DFT results

When the etch step (*O)2Si(OH)2 + HF(g) + HF(g) → (*O)SiF(OH)2 + *OH + HF(g) (HF breaking the Si-O back bond, with a second HF as the proton's relay) on OH-terminated a-SiO2, 4.1 OH/nm² (four-coordinate silicon site, initial bond distances to oxygen 1.60, 1.63, 1.64 and 1.64 Å, 1.45 nm² cell) is calculated with transition-state theory on HSE06-D3(BJ)//r2SCAN+rVV10 (remark: r2SCAN+rVV10 missed its lab check on barriers; a higher saddle may lie on the way; one patch of a glass that a learned potential made; one site of one small amorphous model; the surface is metastable, as it has a lower form), the log10(k/s⁻¹) from the adsorbed state at 25 °C is -12.2, the log10(k/s⁻¹) from the adsorbed state at 250 °C is -2.1 and the log10(k/s⁻¹) from the adsorbed state at 600 °C is 3.2.